At the B2GP-PLYP-D3(BJ)//ωB97X-D3(BJ) level, the unimolecular decomposition of TiOCl2(g) to TiOCl(g) and Cl(g) (remark: not checked against measurements) shows an energy required to break the bond at T = 0 K of 4.73 eV.

At the RPBE level, tungsten at the nickel position (W_Ni) in CsCl-type AlNi (remark: not checked against measurements) shows an isotropic elastic dipole (positive for lattice expansion) of 8.3 eV.